Computed values

Formula & Space group & Method & Valence spin splitting [meV] & Valence spin splitting coefficient α [eV Å] & Conduction spin splitting [meV] & Conduction spin splitting coefficient α [eV Å] \\
\hline
C16H18Cl2N2Pd & P-1 & r2SCAN + spin-orbit coupling & 0.00 & 0.00 & 0.00 & 0.00 \\